First-principles data

formula	symmetry	system	method	average distance from each atom to its closest neighbor [Å]	film thickness (nucleus to nucleus) [Å]	shortest interatomic distance [Å]
NiAuSn₄	P2₁/c	(0 1 0) slab, 12.7 Å thick film	r²SCAN	2.609	10.81	2.479
Ag2HgSI2	Cmc21	(100) surface, 20.3 Å film	HSE06	2.590	18.63	2.367
IrCo₄Pt	P3̄m1	(101̄0) slab, 11.3 Å thick film	PBEsol	2.422	9.917	2.313
Pt₂Cu₅	C2/c	(0 0 1) slab, 13.6 Å thick film	r²SCAN	2.527	12.84	2.487